At the HSE06+D3(BJ) level, a neutral Sn interstitial in zirconium titanium tin sulfide (ZrTi₂SnS₈) [P2/m, monoclinic] (cell size N_atoms = 24) shows a calculated gap between filled and empty levels of 0.000 eV.
According to HISS, a (001) slab of Hf-Co-Al compound HfCoAl₂ [Cmcm, orthorhombic] (film 9.9 angstroms in thickness) has a calculated band gap of 0.00 eV.
According to BEEF-vdW, molybdenum iron aluminum carbide (Mo₃FeAl₂C₂) [Cm, monoclinic] has a density of states within about 0.4 eV of the Fermi level of 0.605 states/eV per atom.
According to PET-MAD-S 1.6 (machine-learned potential), a (100) slab of zirconium selenide (Zr₃Se₂) [I4/mmm, tetragonal] (film 3.7 angstroms in thickness) has a surface energy of 1.64 J/m².